Calculated properties

Ca2CuZn4Ge3 (space group P-4m2, #115) was studied in HSE, where its theoretical band gap Eg equals 0.00 eV. CaCu2Sn2 (space group C2/m, #12) was studied in GGA-PBEsol, where its theoretical band gap Eg equals 0.00 eV. Within optB88-vdW, VCuAl (space group P4/nmm, #129) is found to have a theoretical band gap Eg of 0.00 eV. Within evGW@r2SCAN, ZnInAsS (space group R3m, #160) is found to have a theoretical band gap Eg of 1.01 eV. Within OFR2, Pd4CoNi (space group P4/nmm, #129) is found to have a theoretical band gap Eg of 0.00 eV. Within HSE, YInCO (space group P63mc, #186) is found to have a theoretical band gap Eg of 1.99 eV. Within HSE, Ga4PN2Sb (space group I-4, #82) is found to have a theoretical band gap Eg of 1.13 eV. Ti2Zn3Rh3 (space group R-3m, #166) (superlattice, 1/1 stacking) was studied in OFR2, where its theoretical band gap Eg equals 0.00 eV.